Computed values

Within rev-vdW-DF2//r2SCAN+rVV10, tetrakis(dimethylamido)hafnium adsorbed on a full inhibitor layer of 1,2,4-triazole (bound by triazole + OH* → C2H2N3* + H2O; 4.2 per nm²), less one molecule per cell, on amorphous HfO₂ film surface with an areal OH density of 6.7/nm² (1.19 nm² periodic slab model) (remark: not checked against measurements; one patch of a glass that a learned potential made) is found to have a molecular adsorption energy (negative if bound) of -1.02 eV.

Within HSE06 (partly with r2SCAN force constants) + T-matrix and Boltzmann transport, V on Si's site in 4H-SiC in P63mc (4H polytype, quasi-cubic (k) Si site, charge +1, no free-carrier scattering, 1e20 defects/cm³, averaged over directions) (remark: the same calculation in r2SCAN missed its lab check on dopants that give free carriers; the defect's scattering is probably a little low; from a small supercell, whose images affect the defect strongly) is found to have a lattice thermal conductivity at 300 K (with only the defect's force-constant change) of 345 W/(m K).

Sc substituting for Al at the asymmetric 35.4° grain boundary (1 -4 1)/(-11 -4 5) (Σ27) in L12 Al3Sc (most stable configuration found, antisite areal density 3.76 nm⁻²) was studied in PBEsol + Landauer transport (remark: the same calculation in r2SCAN missed its lab check on pure metals' clean boundaries; includes any change in the boundary's own structure), where its specific resistance added to the clean boundary's equals 0.33 fΩ m².

A Mo atom (in MoO2; bonded to 2 O, and to 3 Cu of the surface) of the adsorbed product of the step MoO2Cl* → MoO2* + Cl* (earlier: MoO2Cl2 dissociates at its bond to Cl) on bare Cu(111) (coverage 1.14 per nm²) was studied in r2SCAN ΔSCF on r2SCAN+rVV10 geometries (remark: not checked against measurements; the product may have lower forms; about the mean of a spin-split line; less sure for a transition metal in a compound), where its core-level Mo 3d5/2 binding-energy shift (relative to Mo bonded to 2 O and 2 Cl in gaseous MoO2Cl2, after adding the adsorbate-free surface's work function) equals -6.10 eV, its initial-state part of the Mo 3d5/2 shift (relative to Mo bonded to 2 O and 2 Cl in gaseous MoO2Cl2, after adding the adsorbate-free surface's work function) equals -2.34 eV and its final-state (screening) part of the Mo 3d5/2 shift (relative to Mo bonded to 2 O and 2 Cl in gaseous MoO2Cl2, after adding the adsorbate-free surface's work function) equals -3.76 eV.

Within r2SCAN+rVV10//rev-vdW-DF2, AlH(N,N'-dimethylacetamidinate) adsorbed on Ru(0001) (Me-amd: N,N'-dimethylacetamidinate) (remark: the same calculation in rev-vdW-DF2 missed its lab check) is found to have a formation energy (against Al(s), CH4(g), NH3(g) and H2(g)) of 1.30 eV.

A Si atom (bonded to 4 O at 1.60 to 1.63 Å; 1.7 Å into the amorphous SiO2 from the Si/SiO2 interface at the channel's lower face) in a stack of HfO2/SiO2 on Si(001) (model 2) was studied in hybrid DFT (HSE06) (remark: one small model of the interface), where its intrinsic-atomic-orbital (IAO) charge of Si (ground state) equals 1.83 e.

Co on Si's site in diamond cubic Si in Fd-3m (neutral, 1 unpaired electron) was studied in DFT (PBEsol) (remark: rough, as its electronic state depends on the k-points), where its on-site force constant of Co (softest direction) equals 12.7 eV/Å², its on-site force constant of Co (intermediate direction) equals 12.7 eV/Å² and its on-site force constant of Co (stiffest direction) equals 15.7 eV/Å².

bare AlN(10-10) was studied in r2SCAN+rVV10 (remark: a thin slab's edges, which may be those of its other face), where its valence band maximum relative to the vacuum level equals -5.82 eV and its conduction band minimum relative to the vacuum level equals -2.67 eV.

Within B2GP-PLYP-D3(BJ)//ωB97X-D3(BJ), the O-loss channel forming SbO(OH)⁻ in DEA to gaseous SbO₂(OH) (remark: not checked against measurements) is found to have a thermochemical threshold energy at 0 K of 0.93 eV.

Within DFT (r2SCAN), a Ga atom (neighbours O at 1.83, 1.91, 1.97, 1.98 and 1.98 Å; nearest metal Ga at 2.72 Å; 4.62 Å from the defect) at an O vacancy (charge +1; the missing O was bonded to 3 Ga; nearest metals Ga at 1.7 Å, Ga at 2.1 Å, Ga at 2.4 Å, Ga at 2.6 Å and Ga at 3.3 Å) in amorphous Ga2O3 (remark: not checked against measurements; a learned potential made the glass; this method's Ga and In couplings were 30 to 70% too small in two measured radicals; the isotropic part lacks core polarization; this form is never the stable one in HSE06) is found to have an isotropic ⁶⁹Ga hyperfine coupling of 42.8 MHz, a principal ⁶⁹Ga hyperfine value (smallest in size) of 40.6 MHz, a principal ⁶⁹Ga hyperfine value (middle in size) of 41.0 MHz and a principal ⁶⁹Ga hyperfine value (largest in size) of 46.8 MHz.

Interstitial C in α-quartz SiO2 in P3221 (charge -1, C1 symmetry, local vibrational mode: the highest of 2, mainly a stretch of O-C) was studied in RPBE at r2SCAN's lattice (remark: its lab check passed, but had no case like this), where its harmonic wavenumber equals 1284 cm-1.

Within hybrid DFT (HSE06), a vacancy on Zn's site in ZnInGaO4 in R3m (ordered model, charge -2) (remark: its small supercell probably lowers the symmetry; a lower structure may have been missed; this charge state may not be the stable one) is found to have a distance from the vacant site to O (the nearest O) of 2.07 Å, a distance from the vacant site to O (the 2nd nearest O) of 2.19 Å, a distance from the vacant site to O (the 3rd to 4th nearest O) of 2.21 Å and a distance from the vacant site to O (the 5th nearest O) of 2.61 Å.

the K + Te system (two neutral atoms in free space) (lowest-energy electronic solution found) was studied in scalar-relativistic r2SCAN, where its energy of the next electron configuration found above the lowest (0.8 Å apart) equals 0.51 eV, its energy of the next electron configuration found above the lowest (0.9 Å apart) equals 0.14 eV, its energy of the next electron configuration found above the lowest (1.2 Å apart) equals 0.28 eV, its energy of the next electron configuration found above the lowest (1.3 Å apart) equals 0.57 eV, its energy of the next electron configuration found above the lowest (2.4 Å apart) equals 0.55 eV and its energy of the next electron configuration found above the lowest (2.6 Å apart) equals 0.14 eV.

An In-for-Sb substitution (In_Sb) in orthorhombic Sb₂Se₃ (4c site, 5-fold coordinated by selenium, average site–Se distance 2.84 Å) was studied in r2SCAN+rVV10, where its Bader charge of the In atom (defect charge 0) equals 1.17 e.

Within DD-RSH-CAM, interstitial Mo in wurtzite GaN in P63mc (remark: a lower state may be missing; a charge may not be stable; a further charge may be stable; this method missed its lab check) is found to have a highest stable charge of 5 e.

Within r2SCAN+rVV10, La-doped t-Hf₀.₅Zr₀.₅O₂ (P42/nmc) with 6.25% cation substitution, 1.56% charge-compensating and 1.56% uncompensated O vacancies per O site (cell and ions relaxed to zero stress, single Hf₁₅Zr₁₅La₂O₆₂ SQS cell) (remark: not checked against measurements; the tetragonal cell is distorted, and is tetragonal only on average) is found to have a shortest edge of the pseudocubic cell of 5.106 Å, a middle edge of the pseudocubic cell of 5.111 Å and a longest edge of the pseudocubic cell of 5.201 Å.

gaseous FeO(OH) (name: hydroxooxoiron) was studied in ωB97M-V//ωB97X-D3(BJ) (remark: not checked against measurements; a ground state's spin is unsure), where its vertical electron affinity equals 2.08 eV and its adiabatic electron affinity equals 2.21 eV.

A C atom (bonded to 2 H, N and C; one of 4 alike) of intact adsorbed Hf(NEtMe)4 on clean α-Al₂O₃(0001) (surface coverage 0.73 nm⁻²) was studied in HSE06 ΔSCF on r2SCAN+rVV10 geometries (remark: not checked against measurements), where its core-level C 1s binding-energy shift (relative to C bonded to 2 H, N and C in gaseous Hf(NEtMe)4) equals -0.31 eV.

the gas-phase dissociative ionization e⁻ + FeCpCl(CO)2 → FeCpCl(CO) + CO⁺ + 2 e⁻ was studied in B2GP-PLYP-D3(BJ)//ωB97X-D3(BJ) (remark: not checked against measurements; a ground state's spin is unsure), where its thermochemical threshold energy at 0 K equals 15.53 eV.

Within HSE06 + Boltzmann transport with a constant relaxation time, Laves phase Cu₃Mg₂Si (DFT-r2SCAN optimised crystal structure) (remark: the same calculation in r2SCAN missed its lab check on Hall coefficients for a constant mean free path; so anisotropic that a polycrystal's value can lie far from the mean) is found to have an ordinary weak-field Hall coefficient at 295 K (negative if electron-like) (field along a) of 1.17 ×10⁻¹⁰ m³/C, an ordinary weak-field Hall coefficient at 295 K (negative if electron-like) (field along c) of 0.137 ×10⁻¹⁰ m³/C and an ordinary weak-field Hall coefficient at 295 K (negative if electron-like) (averaged over directions) of 0.825 ×10⁻¹⁰ m³/C.

Within G0W0@r2SCAN + r2SCAN relaxation energies, a Cd-for-Cu substitution (Cd_Cu) in cuprite Cu₂O (remark: spin-orbit coupling matters here, and is left out; not converged with the cell's size; not checked against measurements) is found to have a transition level above valence band (+1/0) of 0.96 eV.

Within LAK + Boltzmann transport with a constant mean free path, orthorhombic YIrSi (yttrium iridium silicide) in Pnma, #62 (relaxed using the r2SCAN functional, b the shortest axis and c the longest) (remark: the same calculation in r2SCAN missed its lab check; the mean Hall coefficient's sign depends on the scattering that is assumed) is found to have an ordinary weak-field Hall coefficient at 295 K (negative if electron-like) (field along a) of 2.91 ×10⁻¹⁰ m³/C, an ordinary weak-field Hall coefficient at 295 K (negative if electron-like) (field along b) of 0.903 ×10⁻¹⁰ m³/C, an ordinary weak-field Hall coefficient at 295 K (negative if electron-like) (field along c) of -8.05 ×10⁻¹⁰ m³/C and an ordinary weak-field Hall coefficient at 295 K (negative if electron-like) (averaged over directions) of -1.41 ×10⁻¹⁰ m³/C.

Within RPBE + Boltzmann transport, orthorhombic intermetallic CaAg in Cmcm, #63 (remark: the same calculation in r2SCAN missed its lab check) is found to have a phonon-limited resistivity at 373 K (along a) of 18.3 μΩ cm, a phonon-limited resistivity at 373 K (along b) of 14.8 μΩ cm, a phonon-limited resistivity at 373 K (along c) of 8.70 μΩ cm and a phonon-limited resistivity at 373 K (averaged over directions) of 12.6 μΩ cm.

Within rev-vdW-DF2, the reaction cyclo[CH2CH2CHCHCH]* → CpH* + H* on Mo(321) (remark: not checked against measurements) is found to have a reaction energy (each species adsorbed separately) of -0.47 eV.

Within DFT (LDA), wurtzite-type GaN with boron substituted on 16.7% of the cation sites ((0001) layer biaxially strained by -3%, one Ga₄₀B₈N₄₈ quasirandom cell, no configurational averaging) (remark: not checked against measurements) is found to have a longitudinal sound speed along c at open circuit of 8.56 km/s.

Within DFT (LDA), a 5-layer stack of BN in Ab Ca Bc Cb Ba stacking (sites labeled bottom to top, uppercase for anions and lowercase for cations) (remark: not checked against measurements) is found to have a spacing between the facing atomic planes of layers 1 and 2 (from the bottom) of 3.228 Å, a spacing between the facing atomic planes of layers 2 and 3 (from the bottom) of 3.228 Å, a spacing between the facing atomic planes of layers 3 and 4 (from the bottom) of 3.248 Å and a spacing between the facing atomic planes of layers 4 and 5 (from the bottom) of 3.223 Å.

cleavage of iodine from surface-bound SiH₂I₂, with SiH₂I and I both staying adsorbed, on tetragonal MoSi₂(112) terminated by silicon was studied in rev-vdW-DF2 (remark: not checked against measurements), where its reaction energy (each species adsorbed separately) equals -1.33 eV.

the gas-phase reaction CH3CHNC(CH3)NC(CH2)CH3 → CH3CHNCNC(CH2)CH3 + CH3 was studied in PBE0-D3(BJ) (remark: not checked against measurements), where its reaction enthalpy at 298 K equals 316.9 kJ/mol and its reaction entropy at 298 K and 1 bar equals 178 J/(mol K).

Within ωB97X-D3(BJ), gaseous SiCl2(OH)⁻ (singlet, anion of: dichloro(hydroxo)silicon) is found to have a Hirshfeld charge on the Si atom of -0.02 e, a Hirshfeld charge on each Cl atom of -0.36 e and a Hirshfeld charge on the hydroxo ligand of -0.25 e.

Within r2SCAN+rVV10, the reaction Cl* + H* → HCl(g) (recombinative desorption) at neighbouring atoms of two dimers in one row (Si-Cl and Si-H) on otherwise clean Si0.25Ge0.75(001)-2×1 (2.51 nm² cell) (remark: this method missed its lab check on barriers; one random arrangement of the alloy; the saddle may be that of another motion) is found to have an activation barrier of 2.39 eV, a reverse barrier (from the adsorbed products) of 0.03 eV and an overall barrier (largest rise from any state to a later one, desorption included) of 2.70 eV.

Within RPBE//r2SCAN+rVV10, the reaction 1/2 F2(g) → F(surface) on 1L-MoS₂ after adsorption of 2.9 F/nm² (in-plane supercell area: 1.40 nm2) (remark: not checked against measurements; a rebuilt layer, which a real surface needn't reach; its electronic state is in doubt) is found to have a mean reaction energy (from zero up to this coverage) of -1.17 eV and a mean reaction energy (from 1.4 per nm² up to this coverage) of -1.80 eV.

the gas-phase dissociation SiMeI3 → SiI3 + CH3 was studied in ωB97M-V//ωB97X-D3(BJ) (remark: not checked against measurements), where its bond dissociation energy at 0 K equals 3.70 eV.